The etch step (*O)SiF3 + Cl2(g) → *OCl + SiClF3(g) (Cl2 breaking the last Si-O back bond; once the site has reacted with 2 HF) on amorphous SiO2 with 4.1×10¹⁴ F atoms/cm² (1.45 nm² cell, Si site starting with 1.56, 1.57 and 1.57 Å bonds to F and one 1.60 Å bond to O) was studied in r2SCAN+rVV10 (remark: this method missed its lab check on barriers; a lower path may exist; one patch of a glass that a learned potential made; one site of one small amorphous model; the surface is metastable, as it has a lower form), where its intrinsic activation energy (relative to the adsorbed reactant) equals 2.99 eV, its transition-state energy relative to the separated reactants equals 2.74 eV, its backward barrier from the adsorbed product state equals 1.28 eV and its overall energy barrier, desorption included (largest energy rise from any state to any later state) equals 2.99 eV. atomic I adsorbed on Al-terminated θ-CuAl2(001) precovered with 6.8 I per nm² (1.46 nm² cell) was studied in rev-vdW-DF2 (remark: the surface itself rearranges), where its shortest I–Al bond length between adsorbate and surface equals 2.74 Å. An O atom (neighbours Ga at 1.83 Å (which has 4 O), Zn at 1.96 Å (4 O), In at 2.18 Å (3 O); 3.1 Å from the defect) at an O vacancy holding one H (charge 0; as H on metal; the missing O was bonded to 2 In and 1 Zn; nearest metals In at 2.1 Å, Zn at 2.5 Å, In at 2.5 Å, Zn at 2.6 Å and Zn at 3.7 Å) in low-density a-InGaZnO4 (ρ = 4.75 g/cm³) was studied in HSE06 on r2SCAN geometries (remark: a learned potential made the glass; this form is never the stable one in HSE06), where its integrated s spin density within the atom's PAW sphere equals 0.009 electrons and its p component of the local spin magnetization in the PAW sphere equals 0.062 electrons. Within PBEsol on HSE06 geometries, the Ta_Hf–N_i complex in m-HfO2 (charge +1, spin 1/2, about C1 symmetry, nucleus: O with 1 Ta at 2.00 Å and 2 Hf at 2.09 to 2.14 Å, 2.93 Å from the atom with the most spin) (remark: this charge is never the stable one; the sign means little, as η is near 1) is found to have a quadrupolar coupling constant χ of oxygen-17 of -1.80 MHz. Within r2SCAN, a Zn atom (bonded to 4 O; to 5 O without the defect; 2.64 Å from the defect) at an O vacancy holding one H (charge +1; as H on metal; the missing O was bonded to 1 In, 1 Ga and 2 Zn; nearest metals Ga at 1.8 Å, Zn at 2.0 Å, In at 2.5 Å, Zn at 2.6 Å and Ga at 3.2 Å) in amorphous indium gallium zinc oxide with an atomic ratio of In:Ga:Zn = 1:1:4 (remark: such values missed their lab check; a learned potential made the glass) is found to have a C_Q(⁶⁷Zn) of 35.9 MHz and an asymmetry parameter η of the electric field gradient tensor of 0.28. TiAl [#123] (L1_0 structure, deformed only along the normal to (100), lattice in the plane held) was studied in r2SCAN (remark: run without spin, though a magnetic state lies lower at the highest stress), where its deformation energy ΔE at 18% strain in tension equals 243.1 meV atom⁻¹. the oxidative attack of aqueous HO2⁻ on the Ge–Si bond of the Ge(GeH3)(SiH3)(OH)–SiH3 cluster model of SiGe (3 extra explicit H2O, [etchant] = 1 M, multistep oxidation, not the lowest path found) was studied in ωB97M-V/C-PCM//B3LYP-D4 (remark: this method missed its lab check; ωB97M-V's barriers for Ge and SiGe are far above those from measured etch rates), where its maximum Gibbs energy rise from the reactants or any minimum to a later transition state at 25 °C equals 30.1 kJ mol⁻¹. cyclo[C(CH2CH3)CH2CH2CH2CH] adsorbed on Rh(100) was studied in rev-vdW-DF2, where its shortest C–Rh bond length between adsorbate and surface equals 2.14 Å and its largest C-C bond length inside the adsorbate equals 1.53 Å. Within RPBE//rev-vdW-DF2, *Al(C2H5)3 → *Al(C2H5)2 + *C2H5 on the Al-terminated (10-11) facet of Ni2Al3 (remark: no saddle, as the path falls straight to the products; a reactant or product has no intact minimum) is found to have a maximum energy along the proposed reaction path, relative to the gas-phase reactant of -0.32 eV. a C vacancy with added 2 H near the interface of SiO2 on the polar faces of 4H-SiC (interface 1 (SiO2 on the silicon face, (0001), of 4H-SiC), 3.8 Å into the 4H-SiC) was studied in HISS (remark: one site in one model; the same calculation in HSE06 missed its lab check), where its +2/+1 trap level above the valence band edge of 4H-SiC equals 1.72 eV, its +1/0 trap level above the valence band edge of 4H-SiC equals 1.87 eV and its 0/-2 trap level above the valence band edge of 4H-SiC equals 3.41 eV. Within transition-state theory with Eckart tunneling on PBE0-D3(BJ)//ωB97X-D3(BJ), the homogeneous gas-phase protolytic reaction between Ru(OH)2Cl2 and H2O producing Ru(OH)3Cl and HCl (remark: the same calculation in ωB97M-V missed its lab check on rates; overstated, as the saddle lies below the reactants) is found to have a log10 of the high-pressure-limit rate constant (cm³ molecule⁻¹ s⁻¹) at 100 °C of -13.4, a log10 of the high-pressure-limit rate constant (cm³ molecule⁻¹ s⁻¹) at 200 °C of -13.1, a log10 of the high-pressure-limit rate constant (cm³ molecule⁻¹ s⁻¹) at 300 °C of -13.1 and a log10 of the high-pressure-limit rate constant (cm³ molecule⁻¹ s⁻¹) at 400 °C of -13.2. Within r2SCAN, the P_In–S_P complex in zinc-blende InP (charge +1, C3v symmetry, local vibrational mode: the 4th highest of 6 found about its light atoms, mostly of atoms other than the defect's P and S, in a phonon gap) (remark: its lab check passed, but had no case like this; further local modes may be missing) is found to have a harmonic wavenumber of 267 cm-1. Within HSE06, P on Ge's site next to P on Si's site in zinc-blende SiGe [F-43m] (an ordered alloy, charge +1, spin 1/2, about C3v symmetry, nucleus: Ge with 1 P at 2.38 Å and 3 Si at 2.39 to 2.41 Å, 2.38 Å from the atom with the most spin, mean of 3 alike) (remark: the isotropic part lacks core polarization) is found to have a ⁷³Ge A-tensor principal component with the smallest absolute value of -0.31 MHz, a ⁷³Ge hyperfine principal value A_2 (ordered by magnitude) of 1.84 MHz and a ⁷³Ge A-tensor eigenvalue of largest magnitude of 2.22 MHz. the reactant complex of the gas-phase protolysis AlH(CH3)2 + HN(CH3)2 → AlH(N(CH3)2)(CH3) + CH4 (singlet) was studied in r2SCAN-D4//ωB97X-D3(BJ) (remark: not checked against measurements), where its ΔH_298 with respect to the isolated reactants equals -124.1 kJ mol⁻¹. manganese at the coincidence-lattice interface between the (111) face of Rh and the (001) face of TiN (area per solute 1.00 nm², supercell with 16:11 surface cells, rotation angle 4.3°, in-plane strains in TiN of 2.4% and -0.8%) was studied in r2SCAN (remark: not checked against measurements; an idealized interface, with no sites tried inside the TiN; the host has moments that may be an artifact), where its free-surface segregation energy in rhodium, solute on the Rh fracture surface, referenced to a bulk substitutional site (negative if bound) equals -0.29 eV. Within PBEsol on HSE06 geometries, F on O's site next to N on O's site in monoclinic ZrO2 [P21/c] (charge -1, spin 1/2, on the O site with 4 Zr at a mean 2.21 Å and the O site with 3 Zr at a mean 2.09 Å, about C1 symmetry, nucleus: Zr with 7 O at 2.05 to 2.30 Å, 3.3 Å from the atom with the most spin) (remark: not checked against measurements) is found to have a ⁹¹Zr nuclear quadrupole coupling constant (NQCC) of -20.4 MHz.